Calculated properties

Formula, Space group, Case, Functional, Remark, Result, experimental value
Hf2TiSe6, No. 12, "In on the Hf site, x_In = 16.7%", PBE+D3(BJ), -, lattice parameter a 13.55 Å; b-axis lattice constant 3.655 Å; unit cell dimension c 8.716 Å; average bond length at the dopant site (6 nearest neighbors) 2.741 Å; relative change in volume per atom 0.471 %, -
LiF2H, No. 166, "O on the F site, 1-in-16 replacement", GGA-PBE, doubtful, maximum local spin moment 0.345 μB, -
BiTaN2S, No. 187, -, GGA-PBEsol, -, mean density of states in a window of roughly ±0.4 eV centred on E_F 0.153 states/eV per atom, -
AlN, F-43m, "(110) surface, 4.7 Å film", RPBE, -, E_vac − E_CBM 3.42 eV, AlN (P63mc): electron affinity 1.9 eV